DFT results

O vacancy with 2 H atoms added near the interface between Al2SiO5 and GaN(0001), 0.8 Å into the amorphous Al2SiO5 from interface 1, the Ga face, (0001), of GaN against Al2SiO5; DFT (r2SCAN) (remark: one site in one model; this method missed its lab check); oxygen-hydrogen bond length, charge state +2 0.969 Å; harmonic O-H stretch frequency at charge +2 3693 cm⁻¹; O-H stretch wavenumber with anharmonic correction, charge +2 3512 cm⁻¹; harmonic ω(O-D) at charge state +2 2689 cm⁻¹; anharmonic O-D stretch wavenumber at charge state +2 2592 cm⁻¹